First-principles data

Q: What does r2SCAN with a full core hole give for an O atom (neighbours Ga at 1.86 Å (which has 4 O), Ga at 1.91 Å (3 O), Zn at 1.99 Å (4 O); 2.02 Å from the defect) at an O vacancy (charge 0; the missing O was bonded to 1 Ga and 3 Zn; nearest metals Ga at 1.4 Å, Zn at 2.0 Å, Zn at 2.4 Å, Zn at 2.5 Å and Ga at 3.4 Å) in amorphous Ga-Zn oxide (Ga:Zn = 1:2) (remark: such values missed their lab check; a learned potential made the glass; includes a lasting rearrangement of the glass)?
A: The defect-induced shift of the same atom's O K-edge onset is -0.65 eV and the O K-edge NEXAFS centroid shift referenced to the same atom without the defect is -0.27 eV.